Calculated properties

## Mn substituting for Ni at the (111) twin boundary in MnP-type NiSi, one solute atom per 1.14 nm²
GGA-PBEsol results
remark: not checked against measurements
solute segregation energy to the energetically preferred site from a substitutional site in bulk NiSi (negative if bound): 0.01 eV

## Pnma NiSi(010) ∥ bilayer graphene coincidence interface with B on an Si site, area per solute 1.13 nm², commensurate at 4:21 surface cells, twist angle of 12.6°, in-plane strains of 2.4% and 1% in the graphene
rev-vdW-DF2 results
remark: not checked against measurements; an idealized interface, with no sites tried inside the graphene
solute segregation energy to the energetically preferred site from a substitutional site in bulk NiSi (negative if bound): -0.70 eV